Calculated properties

According to HSE06, the (101) face of Ga$_4$CuY$_5$ in P4/mmm (film thickness 13.7 Å) (remark: doubtful: it includes the strain energy of another functional's geometry) has a surface formation energy of 1.35 J m-2.

At the PET-MAD-S 1.6 (machine-learned potential) level, the (010) surface of Ag5Cu4 in Fmmm (6.1 Å film) shows a surface formation energy of 1.23 J m-2.

According to r2SCAN, the (100) face of Na$_2$CN$_2$ in C2/m (film thickness 11.8 Å) has a surface formation energy of 0.68 J m-2.

According to N12, the (001) face of ZnInScSe$_3$ in P2$_1$/m (film thickness 9.7 Å) (remark: doubtful: it includes the strain energy of another functional's geometry) has a surface formation energy of 0.30 J m-2.

At the SevenNet-l3i5 (machine-learned potential) level, the (101) surface of LaCu2P2 in I4/mmm (11.0 Å film) shows a surface formation energy of 0.88 J m-2.

At the r2SCAN level, the (0001) surface of La2Pt6Zn in P-3m1 (6.1 Å film) shows a surface formation energy of 0.87 J m-2.

According to HSE06, the (0001) face of Mo$_3$Ta$_4$ in R$\bar{3}$m (film thickness 6.5 Å) (remark: doubtful: it includes the strain energy of another functional's geometry) has a surface formation energy of 3.25 J m-2.

At the r2SCAN level, the (010) face of Zn$_3$Hg$_2$S$_4$Se in Cm (film thickness 5.9 Å) shows a surface formation energy of 0.40 J m-2.

According to r2SCAN, the (001) surface of SrMgGe3 in Cmcm (8.1 Å film) has a surface formation energy of 0.74 J m-2.

According to r2SCAN, the (100) surface of SrMgAg in P4/nmm (6.8 Å film) has a surface formation energy of 0.66 J m-2.

At the r2SCAN level, the (010) surface of Sn2Te5 in C2/m (6.4 Å film) shows a surface formation energy of 0.28 J m-2.

At the PBEsol level, the (100) face of inverse perovskite Ba$_3$GeO in Pnma (film thickness 3.8 Å) shows a surface formation energy of 0.54 J m-2.

According to MACE-MPA-0 (machine-learned potential), the (010) face of Co$_2$Mn in Cmcm (film thickness 12.7 Å) has a surface formation energy of 2.24 J m-2.

At the WC level, the (11$\bar{2}$0) face of RhRb$_2$F$_6$ in P$\bar{3}$m1 (film thickness 11.8 Å) (remark: doubtful: it includes the strain energy of another functional's geometry) shows a surface formation energy of 0.33 J m-2.

At the PBEsol level, the (11-20) surface of Ru2CoAg in P3m1 (8.1 Å film) shows a surface formation energy of 2.56 J m-2.

According to PBEsol, the (10$\bar{1}$0) face of Sc$_3$Sb$_2$S in P$\bar{3}$m1 (film thickness 13.6 Å) has a surface formation energy of 1.31 J m-2.